First-principles data

* Mg3PI3 (space group Pm): WC volume 34 Å³/atom
* PdMnHf2 (space group Fm-3m): HISS volume 17 Å³/atom